Formula & System & Theory & Remark & Energy relative to the polar o-phase (Pca2_1) film [meV per formula unit] \\
\hline
antipolar orthorhombic (Pbca) Hf0.5Zr0.5O2 with Ba on 3.12% of the cation sites and compensating vacancies on 1.56% of the O sites & clamped to the polar phase's (001) plane at +1% biaxial strain, in its own lowest orientation, one quasi-random Zr16Hf15BaO63 cell & r2SCAN+rVV10 & not checked against measurements & -22.1 \\